Simulation summary

1. acid-hydrolytic rupture of the Si–N linkage of Si(NH2)F2-NH2 (a molecular model of silicon nitride) by H3O⁺ in aqueous media, 3 additional explicit H₂O, etchant at 1 mol L⁻¹, associative reaction path: r2SCAN-D4/SMD//B3LYP-D4 (remark: this method missed its lab check; no saddle was found, so a constrained structure stands in for it; in ωB97M-V/SMD it lies below a neighboring minimum, so is no barrier from that side) Gibbs free energy change at 25 °C from the separated reactants to transition state 1 (Si-O bond-forming step) 25.4 kJ/mol
2. WOF4 + CH3OH → W(CH3O)(OH)F4 (addition, gas phase): CCSD(T)//ωB97X-D3(BJ) (ωB97X-V for some structures) (remark: not checked against measurements; its basis overbinds saddles with such heavy atoms, so the barrier is probably too low) activation enthalpy at 298 K relative to the separated reactants on the singlet surface 54.1 kJ/mol
3. an O vacancy with added 2 H near the interface of amorphous SiO2 on amorphous InGaZnO4, 6.4 Å into the amorphous InGaZnO4 from interface 1: DFT (r2SCAN) (remark: one site in one model; shallow levels aren't counted; the passivant doesn't stay bonded at the defect; includes a wider rearrangement of the stack; its depth differs with its charge) charge state stable throughout the band gap of amorphous InGaZnO4 4 e
4. diamond cubic Si (space group Fd-3m), Zn_Si–Ga_Si, charge 0, spin 1/2, about Cs symmetry, nucleus: Si with 3 Si at 2.32 to 2.36 Å and 1 Zn at 2.39 Å, with the most spin, mean of 2 alike: DD-PBE0 on HSE06 geometries (remark: probably depends on the cell's size) spin density integrated over the atom's Voronoi cell 0.108 electrons
5. α-cristobalite SiO2(101) with 4.9 single silanols per nm², C atom (in C10H23MoN3; bonded to 3 H and C; one of 6 alike) of the adsorbed product of the step O-Mo(NtBu)2(NMe2)* + O → O-Mo(NtBu)2(NMeCH2)* + OH (earlier: Mo(NtBu)2(NMe2)2 binds at O-H and loses NMe2 as HNMe2), coverage 0.61 per nm²: r2SCAN ΔSCF on r2SCAN+rVV10 geometries (remark: not checked against measurements; the product may have lower forms) core-level C 1s binding-energy shift (relative to C bonded to 3 H and C in gaseous Mo(NtBu)2(NMe2)2) 0.04 eV, initial-state part of the C 1s shift (relative to C bonded to 3 H and C in gaseous Mo(NtBu)2(NMe2)2) 0.55 eV, final-state (screening) part of the C 1s shift (relative to C bonded to 3 H and C in gaseous Mo(NtBu)2(NMe2)2) -0.51 eV
6. TiTaN2 (space group I41/amd), Ru migration by the vacancy mechanism, an ordered alloy, on N's site, paired with a vacancy of N: optB86b-vdW on r2SCAN geometries (remark: the same calculation in r2SCAN missed its lab check) activation energy for diffusion with a frozen-in vacancy concentration 1.54 eV
7. isolated slab with 8 metal-atom layers built from bulk P42/nmc Hf0.5Zr0.5O2 in the (112) orientation, clean slab, Hf and Zr on alternating planes, indexed to a 3.6 × 3.6 × 5.2 Å bulk cell: r2SCAN+rVV10 (remark: not checked against measurements; the film left that phase as it relaxed, and what it became depends on the search) surface excess stress per side of the slab, parallel to the 5.06 Å cell axis (negative if compressive) -2.87 N/m, excess stress per surface transverse to the 5.06 Å cell edge (positive values tensile) -0.37 N/m, magnitude of the excess shear force per unit length per face along the 5.06 Å cell edge 0.03 N/m
8. LuPd2Sn (space group Fm-3m), structure optimized with r2SCAN: r2SCAN + Boltzmann transport with a constant mean free path (remark: this method missed its lab check) ordinary R_H at 295 K (low-field limit, negative if electron-like) 3.42 ×10⁻¹⁰ m³/C
9. a shorted capacitor of wurtzite AlN (0001) between NbN(110) electrodes, 8 cation planes thick, rock-salt NbN strained to fit the film, abrupt single-domain model: PBEsol with a finer k-mesh on r2SCAN+rVV10 geometries (remark: the same calculation in HSE06 missed its lab check) conduction-band offset from the electrode Fermi level (P away from the interface) 2.51 eV, electron barrier Φ_e at the interface with positive bound polarization charge 1.86 eV, hole barrier height for polarization directed away from the interface 1.69 eV, p-type Schottky barrier with polarisation pointing towards the interface 2.34 eV
10. the reaction Rh(C2H4)2(acac)(g) → Rh(s) + 7/2 C2H4(g) + 2 CO(g) + 1/2 H2(g), acac: acetylacetonate: ωB97M-V with measured sublimation enthalpies (remark: this method missed its lab check) change in enthalpy on reaction, ΔH, at 298 K 2.00 eV
11. AlN (space group P6_3mc), WZ, [2-1-13] tension, other σ_ij = 0: DFT (r2SCAN) minimum eigenvalue of the acoustic tensor at 22.5% tensile strain 15.3 GPa
12. gaseous dichloro(methyl)aluminium (AlMeCl2), Al atom (bonded to C and 2 Cl), one molecule in free space: RPBE ΔSCF on r2SCAN+rVV10 geometries (remark: its lab check passed, but lacked some of these elements) Al 2p3/2 CLS relative to Al coordinated to 3 Cl in an isolated AlCl3 molecule -1.03 eV
13. gas-phase dissociative electron attachment e⁻ + InMe(nPr) → InMe⁻ + nPr: PBE0-D3(BJ)//ωB97X-D3(BJ) (remark: not checked against measurements) thermochemical threshold at 0 K 0.70 eV
14. CH3CH* → CH3C* + H* step on the Al-terminated γ-TiAl(110) slab: harmonic transition-state theory on rev-vdW-DF2 (remark: this method missed its lab check on barriers) lg(k_fwd/s⁻¹) at 200 °C 10.2, lg(k_fwd/s⁻¹) at 300 °C 10.8, lg(k_fwd/s⁻¹) at 400 °C 11.2, log10 of the reverse reaction rate per site in s⁻¹ at unit coverages and 300 °C 5.8
15. amorphous indium gallium zinc oxide (In:Ga:Zn = 1:3:6 in atomic ratio) with interstitial fluorine, site-averaged, E_F at the CBM, relative to ½F2: DD-PBE0 (remark: a learned potential made the glass; not checked against measurements) ΔE_f (charge -1) -3.94 eV
16. bare Ru(0001), reaction Ru(C6H6)(chd) → Ru(chd)* + C6H6* (Ru(C6H6)(chd) = (benzene)(1,3-cyclohexadiene)ruthenium) at a full inhibitor layer of (dimethylamino)trimethylsilane (bound by SiMe3(NMe2) → SiC5H14N* + ½ H2; 1.9 per nm²), 1.57 nm² cell: optB88-vdW//r2SCAN+rVV10 (remark: not checked against measurements; the inhibitors move aside, over an unknown barrier) reaction energy with the products still adsorbed, referenced to the separated reactants -0.96 eV
17. low-density a-InGaZnO4 (ρ = 5.24 g/cm³), Zn atom (bonded to 3 O; to 4 O without the defect; 2.61 Å from the defect) at an O vacancy (charge 0; the missing O was bonded to 1 Ga and 3 Zn; nearest metals Ga at 1.6 Å, Zn at 1.7 Å, Zn at 2.5 Å, Zn at 2.6 Å and Zn at 3.7 Å): HSE06 on r2SCAN geometries (remark: such values missed their lab check; a learned potential made the glass) nuclear quadrupole coupling constant C_Q of ⁶⁷Zn -50.0 MHz
18. Ca2MgPt2 (space group Immm), (011) single crystal, in-plane transport perpendicular to [100], fully diffuse surface scattering (p = 0): r2SCAN + a Boltzmann size-effect model (remark: not checked against measurements; its bulk resistivity comes from a calculation that missed its lab check) electrical resistivity as a 5 nm thin film at 295 K 31.9 μΩ·cm, electrical resistivity as a 10 nm thin film at 295 K 22.1 μΩ·cm, electrical resistivity as a 20 nm thin film at 295 K 16.7 μΩ·cm
19. a Si dangling bond (backed by two O and one Ge) with added OH near the interface of SiO2 on Ge(001), 1.1 Å into the amorphous SiO2 from interface 2: DFT (r2SCAN) (remark: one site in one model; shallow levels aren't counted; a lower structure may be missing) equilibrium charge state for any Fermi level position in the Ge gap 0.00 e
20. fluorine-passivated Si0.5Ge0.5(100)-2×1 surface with a single F bonded to every dimer atom, etch step (*Ge)(*GeF)(*Si)SiF + F2(g) → (*Ge)(*GeF)SiF2 + *SiF (F2 breaking the Si-Si back bond), 1.22 nm² surface cell, reaction at Si breaking its 2.35 Å bond, initial-state bond distances 1.59 Å (F), 2.35 Å (Si), 2.39 Å (Ge) and 2.47 Å (Ge): r2SCAN+rVV10 (remark: one random arrangement of the alloy) length of the new Si-F bond in the product (shorter of two) 1.58 Å, length of the new Si-F bond in the product (longer of two) 1.63 Å
21. gaseous (SiCl3)2O, name: hexachlorodisiloxane: ωB97M-V//ωB97X-D3(BJ) Cl 3p AO contribution to the ionized MO (vertical ionization) 100 %, hole-orbital RMS radius (vertical ionisation) 3.0 Å
22. cleavage of the Ge–O bond by the oxygen atom of NH2OH in a Ge(OH)3-OGe(OH)3 cluster representing GeO2 in water, 3 additional explicit H₂O, etchant at 1 mol L⁻¹, associative reaction path: r2SCAN-D4/SMD//B3LYP-D4 (remark: this method missed its lab check) relative Gibbs energy of the pre-reactive complex (25 °C, separated reactants as zero) 1.3 kJ/mol, Gibbs free energy change at 25 °C from the separated reactants to transition state 1 (Ge-O bond-forming step) 20.5 kJ/mol, free energy of intermediate 1 (adduct) at 25 °C with respect to the separated reactants -4.7 kJ/mol, ΔG of TS2 vs. separated reactants (H transfer, 25 °C) 34.6 kJ/mol, free energy of intermediate 2 (an adduct) with respect to the isolated reactants at 25 °C 33.3 kJ/mol, free energy of the third transition state (Ge-O bond breaking) with respect to the isolated reactants at 25 °C 42.6 kJ/mol
23. a-In-Ga-O (cation ratio In:Ga = 1:1), O atom (bonded to 1 In and 3 Ga; 3.28 Å from the defect) at an O vacancy (charge +2; the missing O was bonded to 3 In and 1 Ga; nearest metals Ga at 2.0 Å, In at 2.3 Å, In at 2.5 Å, In at 2.7 Å and In at 3.3 Å): DFT (r2SCAN) (remark: not checked against measurements; a learned potential made the glass; without the cell's charged background, about 0.2 eV higher per unit of positive charge; with the core hole its sign may differ) initial-state O 1s core-level binding energy shift relative to the O average in the defect-free film 0.29 eV, initial-state oxygen 1s core-electron binding energy minus that of the same atom without the defect 0.08 eV
24. Si2Ti (space group Fddd), iron diffusing by the vacancy mechanism, substitutional on the Ti site, paired with V_Ti, lattice parameters a < b < c: DFT (r2SCAN) (remark: not checked against measurements) binding energy of the solute–vacancy pair (positive values mean binding) 0.36 eV
25. substoichiometric polar Pca2_1 HfO2 with uncompensated oxygen vacancies occupying 1.56% of the O sublattice, (111) film at +2% biaxial strain, Hf32O63 cell, uniform polarization reversal with the polar and spacer layers swapping roles: DFT-PBEsol (remark: not checked against measurements; another path to the same state is lower) ΔE_sw (switching barrier) 72.6 meV per formula unit
26. loss of one H atom from adsorbed CH3NCH2 to the surface, forming CH3NCH* and H*, on Al-terminated CuAl2(001) (θ phase): harmonic transition-state theory on rev-vdW-DF2 (remark: this method missed its lab check on barriers) lg(k_fwd/s⁻¹) at 200 °C 1.7, lg(k_fwd/s⁻¹) at 300 °C 3.8, lg(k_fwd/s⁻¹) at 400 °C 5.3, log10 of the reverse reaction rate per site in s⁻¹ at unit coverages and 300 °C 8.2, log10 of the fraction of gas-phase collisions with the surface that lead to reaction at 300 °C 0.0
27. polar orthorhombic (Pca21) ZrO2 with Ca on 6.25% of the cation sites and compensating vacancies on 3.12% of the O sites, stress-free, one quasi-random Zr30Ca2O62 cell: DFT (r2SCAN) (remark: not checked against measurements; the polar phase is strongly distorted) one third of the trace of the optical dielectric tensor 4.90
28. a-Ta2O5 (4.7 OH/nm²), HfCl4 adsorbed on a full inhibitor layer of trimethoxy(propyl)silane (bound by Si(nPr)(OMe)3 + H* → SiC5H13O2* + CH4O; 1.6 per nm²), cell footprint 1.27 nm²: transition-state theory on ωB97M-V//r2SCAN+rVV10 (remark: not checked against measurements; one patch of a glass that a learned potential made; the slab has a lower form; with estimated vibrations) E_a(molecular desorption, 250 °C) in the Arrhenius rate law 1.50 eV, log10 of the rate constant for non-dissociative desorption in s⁻¹ at 150 °C -0.8, log10 of the rate constant for non-dissociative desorption in s⁻¹ at 250 °C 2.6, log10 of the rate constant for non-dissociative desorption in s⁻¹ at 350 °C 5.0
29. protolytic cleavage of a ligand from TaCl5 by (CH3)2NNH2 yielding Ta(CH3N(CH3)NH)Cl4 and HCl in the gas phase: ωB97X-D3(BJ) d(Ta-Cl) for the reacting bond of reactant 1 2.27 Å, BO_Mayer(Ta–Cl) of the reacting bond in reactant 1 1.22, q_Hirshfeld(Ta) in the first reactant 0.61 e, reacting H-N bond distance in reactant 2 1.01 Å, Mayer bond order of the reacting H-N bond in the second reactant 0.99
30. substitutional Mo on the W site with an adjacent H adatom in freestanding single-layer 2H-WSe2: rev-vdW-DF2 (remark: the same atoms are lower as another defect; such values missed their lab check) (+/0) level relative to the valence band maximum 0.57 eV, (+/0) level's depth below the conduction band minimum 1.03 eV, charge-state transition energy E(+1/0) on the absolute vacuum scale -4.74 eV, (0/-) level relative to the valence band maximum 1.27 eV, (0/-) level's depth below the conduction band minimum 0.33 eV, charge-state transition energy E(0/-1) on the absolute vacuum scale -4.04 eV
31. wurtzite GaN (space group P6_3mc), Vac_N–As_N, charge state -1: DFT (r2SCAN) (remark: such values missed their lab check, which had only other elements) initial-state shift in Ga 2p core-electron binding energy (ΔCEBE) from its perfect-crystal value, for a single atom 1.4 Å from the defect center -0.35 eV, Ga 2p core-electron binding energy shift ΔCEBE referenced to defect-free bulk (initial-state model, mean of 2 atoms at a distance of 2.3 Å from the defect centre) -0.41 eV, initial-state shift in Ga 2p core-electron binding energy (ΔCEBE) from its perfect-crystal value, for a single atom 2.5 Å from the defect center -0.30 eV, initial-state shift in Ga 2p core-electron binding energy (ΔCEBE) from its perfect-crystal value, for a single atom 3.2 Å from the defect center -0.34 eV, Ga 2p core-electron binding energy shift ΔCEBE referenced to defect-free bulk (initial-state model, mean of 2 atoms at a distance of 3.4 Å from the defect centre) -0.17 eV
32. amorphous indium gallium zinc oxide with an atomic ratio of In:Ga:Zn = 3:2:1, 12 Zn atoms, quenched structure 2, no defects: LAK on r2SCAN geometries (remark: such values missed their lab check; a learned potential made the glass) average absolute nuclear quadrupole coupling constant C_Q of ⁶⁷Zn across all sites 22.1 MHz, magnitude of the ⁶⁷Zn quadrupole coupling constant C_Q averaged over the 8 atoms with 4 O nearest neighbors 22.7 MHz, magnitude of the ⁶⁷Zn quadrupole coupling constant C_Q averaged over the 4 atoms with 5 O nearest neighbors 20.9 MHz